{"compound": "single Ir adatom on a pseudomorphic Ru bilayer on Ir(111)", "method": "r2SCAN+rVV10", "remark": "the added element's arrangement is assumed", "nearest-neighbour distance to Ru at the saddle point for the most facile hop [Å]": 2.36, "elevation above the unadsorbed surface's outermost atom at the activated state of the easiest hop [Å]": 1.81, "Bader charge at the saddle point of the lowest-barrier hop [e]": -0.38, "magnitude of the adatom's Hirshfeld magnetic moment (spin only) at the easiest hop's transition state [μ_B]": 0.62}